Simulation summary

| Compound | Space group | Method | Result |
|---|---|---|---|
| Sr3Sm2Si3O12 | Ia-3d | DFT-r2SCAN | density 5.10 g/cm³; energy above competing phases 62 meV/atom |
| Co3 Fe8 O16 | P2/m | r2SCAN+U | magnetic moment 0.56 μB per atom |
| Ce1 Gd1 O6 Sc2 | Pmc21 | r2SCAN+U | density 6.25 g/cm³; energy above competing phases 3 meV/atom |
| Li3 S4 V1 | Pmn21 | DFT-r2SCAN | volume 21.2 Å³ per atom |